{"formula": "bare (100) face of TiN", "case": "reaction Ru(acac)2(CO)2 → C12H13O6Ru* + H* (by C-H scission, with the H going to the surface's N; Ru(acac)2(CO)2 = bis(acetylacetonato)dicarbonylruthenium), 1.78 nm² supercell, gas pressure 10 Pa", "xc": "transition-state theory on optB88-vdW//r2SCAN+rVV10", "remark": "r2SCAN+rVV10 missed its lab check on sticking probabilities", "log10 of the reverse rate constant in s⁻¹ (250 °C)": 8.2}
{"formula": "W(110) (clean surface)", "case": "reaction MoCl5 → MoCl4* + Cl* at a full inhibitor layer of 1-hexyne (bound by BuCCH → C6H9* + ½ H2; 5.4 per nm²), less one molecule per cell,, 1.48 nm² supercell, gas pressure 10 Pa", "xc": "transition-state theory on rev-vdW-DF2//r2SCAN+rVV10", "remark": "not checked against measurements; an unconfirmed saddle; other bonds change too; the inhibitors move aside, over an unknown barrier; the top may be a constrained point on the way into the layer; with estimated vibrations", "log10 of the reverse rate constant in s⁻¹ (400 °C)": 9.3}